{"compound": "Li4SeS", "space_group": "P4/mmm, tetragonal", "method": "MACE-MPA-0 (machine-learned potential)", "excess enthalpy over a mechanical mixture of Fm-3m Li2S and Fm-3m Li2Se [meV/atom]": 9.193}